Calculations on the third intermediate in the aqueous cleavage of the Si-O bond of Si(OH)3-OSiH3 (a cluster model of SiO2) by water (helped by H3PO4) (3 further explicit waters, etchant at 1 mol/L, associative path; at this point: adduct) with B3LYP-D4/C-PCM yield a Si–O(leaving group) distance of 1.972 Å.
With HSE06, we obtain for an interstitial molybdenum atom in baddeleyite-type HfO2 (net spin moment: 1 μB for charge -1, 0 μB for charge -2) an E(1-/2-) - E_VBM of 5.30 eV and an E_CBM - E(1-/2-) of 0.42 eV.
Calculations on the gas-phase reaction TaCl3(NMe2)2 → TaCl2(NMe2)2 + Cl with ωB97M(2)//PBE0-D3(BJ) yield a bond dissociation enthalpy, ΔH_298 of 377.3 kJ mol⁻¹.
With optB88-vdW//r2SCAN+rVV10, we obtain for the reaction Hf(NMe2)4 → C8H23HfN4* + H* (by C-H scission; Hf(NMe2)4 = tetrakis(dimethylamido)hafnium) at a full inhibitor layer of acetylacetone (enol) (bound by Hacac → C5H7O2* + ½ H2; 2.7 per nm²), less one molecule per cell, on bare Co(0001) (1.47 nm² cell) (remark: not checked against measurements) an energy of the transition state with respect to the separated reactants of -0.47 eV, an activation barrier relative to the adsorbed state of 0.25 eV and an adsorbed-product state energy with respect to the isolated reactants of -1.01 eV.
With HSE06 on r2SCAN+rVV10 geometries, we obtain for Ruddlesden-Popper Sr4Hf3O10 (stress-free) (remark: not checked against measurements; the Ruddlesden-Popper cell can't hold tilts that may lower it) an energy relative to 3 perovskite SrHfO3 + 1 rock-salt SrO of 47.0 meV per formula unit.
Calculations on wurtzite Ga0.75Sc0.25N alloyed with In at 16.7% of the cation sites (zero stress, single Ga28Sc12In8N48 SQS, monodomain state) with PBEsol (remark: not checked against measurements) yield an e33 piezoelectric coefficient of 1.44 C m⁻², an e31 piezoelectric coefficient of -0.53 C m⁻², an e15 piezoelectric coefficient of -0.29 C m⁻² and an e31,f of -1.21 C m⁻².
Calculations on the reaction AlEt3 → AlEt2* + Et* (AlEt3 = triethylaluminium) on clean Ru(0001) (in-plane cell area 1.01 nm², pressure of the gas 10 Pa) with transition-state theory on optB88-vdW//r2SCAN+rVV10 (remark: r2SCAN+rVV10 missed its lab check on sticking probabilities; an upper limit; no saddle was found) yield a log10 of the reaction probability per surface collision at 250 °C of 0.0.
Calculations on the reaction Hf(MeCp)2Me2 → HfC13H15* + H* + H* + CH3* (in which further bonds part too; Hf(MeCp)2Me2 = dimethylbis(methylcyclopentadienyl)hafnium) on bare W(110) (1.13 nm² cell) with r2SCAN+rVV10 (remark: crowded by its periodic images; other bonds change too) yield a Bader partial charge on the reacting C atom in the transition-state structure of -0.48 e and a Bader partial charge on the reacting H atom in the transition-state structure of -0.18 e.
With HSE06, we obtain for interstitial magnesium diffusion in wurtzite GaN (path: the lowest for long-range travel, charge +2) (remark: a rival form or path lies close; not checked against measurements) a ΔV_m (> 0 if the migration barrier rises under compression) of 5.2 Å^3, a strain derivative of the migration barrier for biaxial strain in the (001) plane (tensile positive) of -176 meV/% and a strain derivative of the migration barrier for uniaxial stress along [100] (tensile strain positive) of -60 meV/%.
Calculations on the complex formed by an oxygen monovacancy and a nitrogen substitutional on oxygen in InGaZnO4 (#10) (Ga and Zn ordered in rows, charge -1, on the O site with 2 Ga at 1.88 to 2.15 Å and 2 Zn at 1.97 Å and the O site with 2 Ga at 1.90 Å and 2 Zn at 1.99 to 2.34 Å, atom: O with 2 Ga at 1.85 to 2.29 Å and 2 Zn at 1.93 to 2.03 Å, 2.8 Å from the defect) with r2SCAN ΔSCF (remark: such values missed their lab check) yield an O 1s BE shift referenced to the same crystallographic site in the pristine host of -0.88 eV, an O 1s core-level binding energy shift relative to the average over O sites in the perfect crystal of -0.80 eV, an initial-state contribution to the O 1s core-level shift relative to the same site in the perfect crystal of -0.82 eV and a screening contribution to the O 1s binding-energy shift with respect to the corresponding site in the pristine crystal of -0.06 eV.
Calculations on a single Fe atom on free-standing graphene with an N-doped divacancy (4 rim C atoms replaced by N) with r2SCAN+rVV10 (remark: this method missed its lab check) yield an E_ads at the most favorable site, referenced to the isolated atom, positive for binding of 7.45 eV, an adsorption energy at the most stable site relative to bulk Fe, negative if more stable than the bulk of -2.56 eV and a ΔE_min (ref. adatom on pristine sheet) of -6.79 eV.
With r2SCAN, we obtain for substitutional Zn on an Hf site near the amorphous HfO2/amorphous In3GaZn2O8 interface (5.8 Å from interface 2 in a-HfO2, coordinated by 6 O) (remark: one site in one model; the same calculation in HSE06 missed its lab check) a Hubbard U of the defect level, U_eff, with q = -1 as the middle charge state of 0.10 eV.
With rev-vdW-DF2, we obtain for MoOI3 adsorbed on the Mo(110) surface (remark: some starts fell apart, so it may be short-lived) a nearest-neighbor distance from adsorbate Mo to surface Mo of 2.42 Å, a shortest I-Mo distance (adsorbate I, surface Mo) of 2.83 Å, a shortest O-Mo distance (adsorbate O, surface Mo) of 2.06 Å, a longest intra-adsorbate Mo-I bond length of 3.15 Å and a Mo-O bond length of the adsorbed species of 2.25 Å.
Calculations on a Ga atom (bonded to 4 O; 3.97 Å from the defect) at an O vacancy (charge +2; the missing O was bonded to 4 Zn; nearest metals Zn at 2.2 Å, Zn at 2.6 Å, Zn at 3.0 Å, Ga at 3.1 Å and Zn at 3.2 Å) in amorphous Ga-Zn oxide (Ga:Zn = 1:2) with LAK on r2SCAN geometries (remark: such values missed their lab check; a learned potential made the glass) yield a ⁷¹Ga C_Q of 10.3 MHz.
Calculations on Al solute atom in the Σ9 (114)/[1-10] symmetric tilt GB of face-centred cubic Rh (substitutional at a Rh site 1.1 Å from the GB plane, one solute per 1.23 nm²) with r2SCAN (remark: this method missed its lab check) yield a ΔE_seg (bulk Rh substitutional reference, negative = exothermic segregation) of -0.18 eV.
Calculations on CsCl-type IrAl(110) with one surface Ir vacancy per cell (101 Å² surface cell) with PBEsol + Boltzmann transport (remark: the same calculation in r2SCAN missed its lab check on pure metals; a wider cell would probably scatter more) yield a degree of diffuse electron scattering, 1 - p (0 when purely specular) of 0.466, a dρ/d(1/t) per surface in the thick-film limit, averaged over transport directions of 19.01 μΩ cm nm, an excess resistivity × film thickness per surface, thick-film limit, for current flow along [001] of 16.20 μΩ cm nm, an excess resistivity × film thickness per surface, thick-film limit, for current flow along [1-10] of 21.70 μΩ cm nm, a diffuse scattering cross section per defect of 23.6 Å² and a defect contribution to resistivity times film thickness, relative to the clean surface and normalized to 1 defect/nm² of 9.63 μΩ cm nm.
With HISS, we obtain for the complex formed by an interstitial hydrogen atom and a gold substitutional in diamond cubic Si (net spin moment: 2 μB for charge 0, 1 μB for charge -1) (remark: the spin is unsure; other motions may carry the capture; one vibration describes it poorly; such barriers missed their lab check, and real ones can be far lower) a nonradiative hole capture barrier in the Marcus approximation, charge state -1 before capture of 0.43 eV.
Calculations on a tetragonal KNbO3(001) thin film (space group P4mm) with platinum (001) top and bottom electrodes shorted together (17 cation planes thick, ending in KO, fcc Pt strained to fit the film, abrupt single-domain model) with TASK on r2SCAN+rVV10 geometries (remark: not checked against measurements) yield an out-of-plane internal field E_int in the film (positive if parallel to the polarization) of -3.0 MV/cm.
With PBEsol on HSE06 geometries, we obtain for a silicon–oxygen divacancy in low quartz (SiO2) (charge +1, spin 1/2, about C1 symmetry, nucleus: Si with 4 O at 1.57 to 1.90 Å, 1.9 Å from the atom with the most spin) (remark: this charge is never the stable one; the isotropic part lacks core polarization) a Si-29 contact hyperfine constant of 9.04 MHz and an axial spin-dipolar term b of the ²⁹Si A-tensor (A∥ = a_iso + 2b) of -0.99 MHz.
With scalar-relativistic CCSD(T), we obtain for an isolated neutral B–Ar atom pair (ΔE = E_pair − ΣE_atom, lowest electronic state identified) (remark: not checked against measurements) an E_int at R = 1.3 Å of 8.107 eV, an E_int at R = 1.4 Å of 5.594 eV, an E_int at R = 1.5 Å of 3.999 eV, an E_int at R = 1.6 Å of 2.954 eV, an E_int at R = 1.8 Å of 1.719 eV and an E_int at R = 2 Å of 1.021 eV.
With DD-PBE0 on HSE06 geometries, we obtain for the complex formed by an oxygen monovacancy and an aluminum substitutional on hafnium in HfZrO4 (#7) (polar orthorhombic phase, Hf and Zr in alternate (001) planes, charge +2, spin 1/2, on the O site with 2 Hf and 2 Zr at a mean 2.19 Å, about C1 symmetry, nucleus: Al with 6 O at 1.91 to 1.96 Å, part of the defect, 1.94 Å from the atom with the most spin) a ²⁷Al nuclear quadrupole coupling constant (NQCC) of 2.96 MHz and an atomic spin population (Voronoi partitioning) of -0.009 electrons.
With B3LYP-D4/C-PCM, we obtain for the first transition state in the aqueous cleavage of the Si-O bond of Si(OSiH3)2F-OSiH3 (a cluster model of SiO2) by water (helped by NH4⁺) (3 further explicit waters, etchant at 1 mol/L, associative path; at this point: Si-O forms) a Si–O(leaving group) distance of 1.637 Å, a magnitude of the imaginary wavenumber of 113 cm-1, a bond-forming Si–O distance of 2.281 Å and an angle θ between the incipient bond and the bond to the leaving group (LG) of 83 deg.
With r2SCAN+rVV10, we obtain for non-polar orthorhombic (Pbcn) Hf0.5Zr0.5O2 with Gd on 6.25% of the cation sites and Ta on 6.25% of the cation sites (stress-free, one quasi-random Hf14Zr14Gd2Ta2O64 cell) an ECN(Ta) of 5.6, an average bond length l_av of Ta of 1.985 Å, an ECN(O) of 2.8 and an average bond length l_av of O of 2.084 Å.
Calculations on surface-bound AlH2Cl on aluminum-terminated RuAl(100) with detailed balance with unit sticking on rev-vdW-DF2 (remark: this method missed its lab check on binding energies) yield a log10 k_des (s⁻¹) at 200 °C of -7.6, a log10 k_des (s⁻¹) at 300 °C of -3.3 and a log10 k_des (s⁻¹) at 400 °C of -0.3.
Calculations on an N atom (in C6H18HfN3; bonded to 2 C and Hf; accepting an H bond from O; one of 3 alike) of the adsorbed product of the step O-H* + Hf(NMe2)4 → O-Hf(NMe2)3* + HNMe2 on 4H-SiC(0001) surface with one OH bonded to each topmost Si atom (surface coverage 1.02 nm⁻²) with r2SCAN on r2SCAN+rVV10 geometries (remark: an idealized termination; the product may have lower forms) yield a ground-state partial charge on N from Bader analysis of -1.29 e, an atoms-in-molecules (AIM) charge on N with the core vacancy present and its charge counted of -1.20 e, a core-hole-induced increase in the adsorbate's Bader electron count (overestimates CT) of 0.16 and a range of initial-state N 1s core-level shifts among like atoms (max − min) of 0.32 eV.
With r2SCAN+rVV10//rev-vdW-DF2, we obtain for the reaction Ti(N(CH3)2)2* + H* → Ti(N(CH3)2)* + HN(CH3)2* on Si/Ti-terminated C54-TiSi2(131) (axes a < b < c) (remark: the same calculation in rev-vdW-DF2 missed its lab check; the saddle has no imaginary mode on a rigid slab; the surface itself rearranges; the saddle is only one stage's, and another may be higher; DFT didn't follow the whole path) a transition-state energy relative to the separately adsorbed reactants of 1.29 eV.
Calculations on an antimony substitutional on indium in zinc-blende InP (#216) (in the q = +2 charge state) with PBEsol yield a shortest Sb–P distance around Sb (×4) of 2.54 Å and a Sb–P stretching force constant for the 4 nearest P neighbors of 5.6 eV/Å².
With optB88-vdW//rev-vdW-DF2, we obtain for CHCHCCHCH(ads) → CHCHC(ads) + C2H2(ads) on NiSi2(111) with Si termination (remark: the same calculation in rev-vdW-DF2 missed its lab check) a reaction barrier measured from the adsorbed reactant of 1.75 eV.
With r2SCAN ΔSCF on HSE06 geometries, we obtain for an Al atom (bonded to 4 O at 1.72 to 1.83 Å; 1.9 Å from the defect's centre; 1.8 Å into the amorphous Al2O3 from the interface) at an O vacancy (charge +2; 0.1 Å into the amorphous In3GaZn2O8 from the interface) in a stack of a-Al2O3-coated a-In3GaZn2O8 (remark: atoms' shifts narrowly missed their lab check; one small model of the interface; includes a wider rearrangement of the stack; atoms move off their sites; the frozen core made Al's shifts 12% off in test molecules) a change in the same atom's Al 2p binding energy on introducing the defect of 0.93 eV.
With PBEsol (partly with r2SCAN force constants) + T-matrix and Boltzmann transport, we obtain for an iron substitutional on boron in c-BN (+1 charge state, 1 × 10²⁰ defects per cm³, excluding phonon scattering by free carriers) (remark: the same calculation in r2SCAN missed its lab check on dopants that give free carriers; the defect's scattering is probably a little low; from a small supercell, whose images affect the defect strongly) a κ_lat at 300 K with the defect modeled as a pure force-constant perturbation of 544 W m-1 K-1.
Calculations on an oxygen monovacancy in A-La2O3 (O site with 6 La ligands, mean bond length 2.73 Å, net spin moment 0 μB when the charge is +2 and 1 μB when it is +1, metastable geometry at charge +2) with DD-r2SCAN (remark: such values missed their lab check) yield a Franck–Condon shift d_FC in charge state +2, from the geometry of charge state +1 of 0.88 eV, a Huang–Rhys S of the final charge state +2 after a vertical transition at the geometry of charge state +1 of 40, an effective vibrational quantum ħΩ at charge +2 along the generalized coordinate Q between charge states +2 and +1 of 16 meV, a Franck–Condon shift d_FC in charge state +1, from the geometry of charge state +2 of 1.06 eV, a Huang–Rhys S of the final charge state +1 after a vertical transition at the geometry of charge state +2 of 41 and an effective vibrational quantum ħΩ at charge +1 along the generalized coordinate Q between charge states +2 and +1 of 20 meV.
With HSE06 on r2SCAN+rVV10 geometries, we obtain for polar orthorhombic (Pca21) HfO2 with Ce on 9.38% of the cation sites (stress-free, one quasi-random Hf29Ce3O64 cell, lowest unconstrained path found for polarization reversal in 32 formula units) (remark: not checked against measurements) a polarization switching barrier of 68.1 meV per formula unit.